wurtzite AlN with Mg on 16.7% of the cation sites and Si on 16.7% of the cation sites ((0001) film at -2% biaxial strain, one quasi-random Al32Mg8Si8N48 cell) was studied in DFT (r2SCAN) (remark: not checked against measurements), where its basal-plane static dielectric constant at fixed strain equals 7.77 and its clamped static relative permittivity along the c axis equals 9.11. Within optB88-vdW//r2SCAN+rVV10, the reaction N-H* + Hf(NMe2)4 → N-Hf(NMe2)3* + HNMe2 (Hf(NMe2)4 = tetrakis(dimethylamido)hafnium) at a full inhibitor layer of HCOOH (bound by HCOOH + NH2* → CHO2* + NH3; 4.3 per nm²) on amorphous Si₃N₄ surface with 4.3 NH₂ nm⁻² and 4.3 NH nm⁻² (1.16 nm² cell) (remark: not checked against measurements; its edge-sharing tetrahedra may be unusually reactive; one patch of a glass that a learned potential made; the separated products may be too high; the slab has a lower form) is found to have a ΔEr for non-interacting reactants going to non-interacting products of -1.07 eV. Within scalar-relativistic ωB97M-V, a free pair of neutral chromium and tin atoms (lowest electronic state found, head-on collision, by centre-of-mass energy) (remark: not checked against measurements) is found to have a r_min(E = 1000 eV) of 0.610 Å and a r_min(E = 3000 eV) of 0.430 Å. An O atom (bonded to H and C; donating an H bond to O) of intact adsorbed acetic acid on aminated m-HfO₂(001) with 3.8 bridging NH₂/nm² and 3.8 bridging OH/nm² (coverage 0.95 per nm²) was studied in r2SCAN ΔSCF on r2SCAN+rVV10 geometries (remark: not checked against measurements; the surface is metastable, as it has a lower form; at best metastable, as a reacted form is lower; a bond of the surface opens), where its binding-energy shift ΔEb of the O 1s photoemission peak, taking O attached to both H and C in gas-phase AcOH as zero equals -2.82 eV, its initial-state part of the O 1s shift (relative to O bonded to H and C in gaseous AcOH) equals -1.26 eV and its final-state (screening) part of the O 1s shift (relative to O bonded to H and C in gaseous AcOH) equals -1.56 eV. Within HSE06-D3//r2SCAN+rVV10, InCl3 adsorbed on Si(111), with one H on each top Si atom (coverage 0.87 per nm², intact) (remark: not checked against measurements; counts from the monomer, though the vapour can be largely dimers) is found to have an E_slab+ads − E_slab − E_ads,free of -0.80 eV. Within RPBE, the Σ19 (116)[11̄0] symmetrical tilt grain boundary in body-centered cubic tungsten (remark: not checked against measurements) is found to have a separation work of 4.85 J/m^2. Within rev-vdW-DF2, the BH₂OC(CH₃)(CHC(CH₃)(O)) surface species on Cu(111) is found to have a maximum C-C bond length within the adsorbate of 1.51 Å. Within DFT (r2SCAN), the 10 non-hydroxyl O atoms (those within 4 Å of the defect) at interstitial H (charge +1; as a hydroxyl; nearest metals In at 2.6 Å, In at 2.6 Å, In at 2.8 Å, Ga at 3.3 Å and In at 3.3 Å) in amorphous-phase InGaZnO₄ (remark: not checked against measurements; a learned potential made the glass; without the cell's charged background, about 0.2 eV higher per unit of positive charge) is found to have a mean O 1s ΔBE (initial state, same atoms, defective minus defect-free) of 0.16 eV. An O atom (bonded to 1 In and 2 Ga; 3.98 Å from the defect) at interstitial H (charge -1; as H on metal; nearest metals In at 1.8 Å, In at 1.9 Å, Ga at 2.8 Å, Ga at 3.0 Å and Ga at 3.7 Å) in amorphous InGaO_x (In/Ga = 3/1) was studied in LAK on r2SCAN geometries (remark: such values missed their lab check; a learned potential made the glass; usually not the lowest form at this charge), where its ¹⁷O QCC (C_Q) equals -4.86 MHz. one Ti atom on suspended single-layer 1H-WSe₂ containing one W vacancy (where it lands from above, in a periodic sheet of 80 atoms) was studied in r2SCAN+rVV10, where its E_HOMO − E_vac (atom side) equals -5.28 eV and its lowest unoccupied eigenvalue aligned to the electrostatic vacuum potential on the atom's side equals -5.01 eV. The band of the symmetric Hf-Cl stretch of Cl bonded to Hf (one mode per cell) at the reacting site after the step Si-H* + HfCl4 → Si-HfCl3* + HCl on Si0.5Ge0.5(100)-(2×1), with one H on each dimer atom (1.2 nm² cell) was studied in r2SCAN+rVV10 (remark: one random arrangement of the alloy; the product may have lower forms), where its harmonic wavenumber equals 379 cm⁻¹ and its harmonic wavenumber with deuterium substituted for hydrogen equals 379 cm⁻¹. F at the C position (FC) in 4H-silicon carbide (4H polytype, charge 0, spin 1/2, on the quasi-cubic site of C, about Cs symmetry, nucleus: Si with 3 C at 1.83 to 1.85 Å, with the most spin) was studied in hybrid DFT (HSE06) (remark: the isotropic part lacks core polarization), where its ²⁹Si principal hyperfine coupling constant (smallest in magnitude) equals -56.4 MHz, its ²⁹Si hyperfine parameter A2 (principal values ordered by magnitude) equals -56.5 MHz and its silicon-29 hyperfine interaction along the principal axis of strongest coupling equals -219 MHz. the gas-phase reaction GaH2(OEt) → GaH2(OH) + C2H4 was studied in CCSD(T)//PBE0-D3(BJ) (remark: not checked against measurements), where its one-step enthalpy of the transition state relative to the reactants at 298 K equals 264.9 kJ/mol. Within PBE0-D3(BJ)//ωB97X-D3(BJ), gaseous Pd(allyl)(OH) (name: (allyl)(hydroxo)palladium) (remark: not checked against measurements) is found to have an ionisation energy (vertical) of 8.35 eV, an adiabatic ionisation energy of 8.17 eV, a VEA of 0.44 eV, an adiabatic electron affinity (AEA) of 0.95 eV and an anion vertical electron detachment energy (VEDE) of 1.30 eV. Within DFT (r2SCAN), the Σ3 (55-1)/(117)[1-10] asymmetric tilt grain boundary in diamond-cubic C (remark: not checked against measurements) is found to have a work of cohesion of the perfect crystal across the grain-boundary planes of 10.90 J/m^2. Within r2SCAN+rVV10, the Wulff shape of θ (C2/m) Al2O3 (with water at a chemical potential of -1.5 eV from a free molecule's energy at 0 K, built from the faces (-201), (001), (010), (100)) (remark: not checked against measurements) is found to have an area share of the (100) faces of 42 %, an area share of the (001) faces of 33 %, an area share of the (-201) faces of 5 % and an area share of the (010) faces of 20 %.